We ran DFT (r2SCAN) on Rb2LaBiTe2S2 [P2/m] and found that its average high-frequency dielectric constant is 6.325 and its orientationally averaged refractive index in the long-wavelength limit is 2.515.
We ran DFT (r2SCAN) on ordered Sr0.5Ca0.5SnTe1.5S0.5 [Pm, #6] (remark: doubtful: the cells may differ in a second way, such as a distortion that only some of them made, so their differences needn't come from the stated change) and found that its average high-frequency dielectric constant is 8.978.
We ran DFT-PBEsol on zinc-blende cadmium(II) sulfide (+2.4% [111] uniaxial strain) (remark: doubtful) and found that its average high-frequency dielectric constant is 6.468 and its orientationally averaged refractive index in the long-wavelength limit is 2.543. In experiments on unstrained CdS (hawleyite, F-43m), the refractive index is 2.5 (at 589 nm). In experiments on unstrained CdS (zincblende, F-43m), the electronic permittivity is 5.27.
When ordered Zn0.5Cd0.5Se0.25S0.75 [P1, #1] is calculated with DFT-PBEsol (remark: doubtful), the average high-frequency dielectric constant is 7.239 and the orientationally averaged refractive index in the long-wavelength limit is 2.691.
When RbIn4I5 [I4/m] is calculated with DFT (r2SCAN), the average high-frequency dielectric constant is 5.576 and the orientationally averaged refractive index in the long-wavelength limit is 2.361.
When HgCd2BeTe4 [I-42m, #121] is calculated with DFT-PBEsol (remark: doubtful), the average high-frequency dielectric constant is 10.08 and the orientationally averaged refractive index in the long-wavelength limit is 3.175.
We ran DFT-PBEsol on B6PAs3Sb2 [P3m1, #156] (remark: doubtful) and found that its average high-frequency dielectric constant is 10.24, its Tr(κL)/3 at 300 K is 226.7 W/(m·K), its phonon thermal conductivity perpendicular to the c-axis at 300 K is 303.1 W/(m·K), its c-axis lattice thermal conductivity at 300 K is 73.82 W/(m·K), its lattice thermal conductivity (κxx + κyy + κzz)/3 at 300 K with one isotope per element is 265.4 W/(m·K) and its orientationally averaged refractive index in the long-wavelength limit is 3.200.
When HgLiFrS2 [I-4m2, #119] (+0.75% shear, axes [110] and [001]) is calculated with DFT-PBEsol (remark: doubtful), the average high-frequency dielectric constant is 5.967 and the orientationally averaged refractive index in the long-wavelength limit is 2.443.
When InGaSTe [Pm] (-1% biaxial strain in the (001) plane) is calculated with DFT-PBEsol (remark: doubtful), the average high-frequency dielectric constant is 14.85 and the orientationally averaged refractive index in the long-wavelength limit is 3.854.
When AuBiTe2 [R-3m, #166] is calculated with DFT-PBEsol (remark: doubtful), the average high-frequency dielectric constant is 14.51 and the orientationally averaged refractive index in the long-wavelength limit is 3.808.
When Cu2InBSe4 [I-4] is calculated with SG4 (remark: doubtful), the average high-frequency dielectric constant is 11.38 and the orientationally averaged refractive index in the long-wavelength limit is 3.373.
We ran r2SCAN+D3(BJ) on ordered Zn0.5Hg0.5TiO3 [R3, #146] (-1.2% [0001] uniaxial strain) and found that its average high-frequency dielectric constant is 5.846, its orientationally averaged refractive index in the long-wavelength limit is 2.418 and its birefringence (ne − no) is -0.214.